According to r²SCAN+rVV10, BaSiP2 in I-42d has a rigidity modulus of 33 GPa and an elastic modulus (E) of 83 GPa.
According to r²SCAN+rVV10, CuInHfS3 in Cmcm has a K0 of 48 GPa.
According to r2SCAN, Ga12 O17 in P-1 has a heat of formation of -2.02 eV atom⁻¹.
At the r²SCAN+rVV10 level, a (01-11)-oriented Ca1 H6 N2 O6 P2 surface in P-3 shows a surface energy of 0.47 J/m2.
At the r2SCAN level, the (310) surface of Gd3HfO5N in Cmc21 shows a surface energy of 1.25 J/m2.
According to r2SCAN, a (131)-oriented Ca1 Ge3 Pr1 surface in Cmcm has a surface energy of 0.57 J/m2.
According to r2SCAN, As1 Hf4 Ir2 Pd2 Sb1 Sn2 in R3m has a net magnetic moment μ of 0.00 μB per atom.
According to r2SCAN, a (110)-oriented Ba3 O12 Sc2 W2 surface in Pn-3m has a surface energy of 1.33 J/m2.
Experiment gives ZnSnAs2 (I-42d) a band gap of 0.73 eV (chalcopyrite, 300 K). At the r2SCAN level, chalcopyrite ZnSnAs2 in I-42d shows a theoretical bandgap energy of 0.31 eV.
At the r²SCAN+rVV10 level, TlBi6NiGe4Te18 in P-3m1 (no spin) shows an atomic volume of 35.4 Å^3/atom.
According to a search for hops corrected in HSE06 (with a learned potential, which alone relaxed some or all structures), Be1 O4 Y2 in Pnma (ion: Cu, by: interstitial, directions: 1) has an Em (Cu_i, lowest-barrier path, HSE06) of 0.05 eV.
At the r2SCAN level, Al4 B4 Ba1 O14 Pb1 in Amm2 shows a rigidity modulus of 39 GPa and an elastic modulus (E) of 103 GPa.
At the HSE06 level, Bi2 Hf31 O88 Ti11 in P1 shows a theoretical bandgap energy of 1.87 eV.
According to r2SCAN, a (01-12)-oriented Au2 Ca3 Ni3 surface in R-3m (without spin polarization) has a surface energy of 1.02 J/m2.
At the r2SCAN level, a (101)-oriented Ba1 Bi1 Br2 I1 Sr2 surface in P4/mmm shows a surface energy of 0.37 J/m2.
At the r2SCAN level, Ba1 Be1 Ca7 Mn15 P16 in P3m1 shows a rigidity modulus of 45 GPa and an elastic modulus (E) of 110 GPa.
At the HSE06 level, Al1 As10 Ga7 In2 in P1 shows a theoretical lowest direct bandgap of 1.32 eV and a theoretical energy gap including spin-orbit interaction of 1.20 eV.
According to HSE06, Al1 Cl6 Ir1 in C2/c has a theoretical lowest direct bandgap of 3.72 eV and a theoretical energy gap including spin-orbit interaction of 3.60 eV.
According to r²SCAN+rVV10, a (01-13)-oriented Al1 Ga1 N2 surface in P3m1 has a surface energy of 2.94 J/m2.
According to r²SCAN+rVV10, a (001)-oriented As1 Cu1 Ga2 Li4 S8 surface in P-42m has a surface energy of 0.66 J/m2.
At the r²SCAN+rVV10 level, F3 I1 O5 Zn3 in Cmmm shows a density of 5.71 g/cm^3, a ΔE vs. competing phases of 12 meV atom⁻¹ and a cohesive energy of the solid of 3.47 eV atom⁻¹.
According to r2SCAN, a (106)-oriented Mg5 Pt4 Rh2 Sn1 surface in P4/mmm (remark: on (106), nearest to Rh) has an activation barrier Ea for H2S(ads) dissociation calculated with the r2SCAN functional of 0.06 eV and a TS energy for H2S bond scission calculated with the r2SCAN meta-GGA of -0.69 eV.
According to r2SCAN, Co2 Ge1 N1 Sr1 in Cmcm has a density of 6.61 g/cm^3, a ΔE vs. competing phases of 32 meV atom⁻¹, a cohesive energy of the solid of 4.38 eV atom⁻¹ and a density of states at the Fermi level of 0.37 per eV per atom.
At the r2SCAN level, F2 S1 Si1 in Amm2 shows an atomic volume of 18.9 Å^3/atom.